* LiNiSi [Pnma]: r2SCAN, for the best-conducting or the mean polarisation (remark: above a zero of ε1 at 3.60 eV that is too damped to count) energy of the lowest plasmon for the best-conducting or the mean polarisation 17.50 eV
* CuZnS2 [R3m]: r2SCAN, for the best-conducting or the mean polarisation energy of the lowest plasmon for the best-conducting or the mean polarisation 1.23 eV
* tantalum diselenide (TaSe2) [C2/m]: r2SCAN, for the best-conducting or the mean polarisation (remark: above a zero of ε1 at 2.64 eV that is too damped to count) energy of the lowest plasmon for the best-conducting or the mean polarisation 21.54 eV
* DyHf3Ir2 [Pmc21]: r2SCAN, for the best-conducting or the mean polarisation (remark: above a zero of ε1 at 1.19 eV that is too damped to count) energy of the lowest plasmon for the best-conducting or the mean polarisation 15.20 eV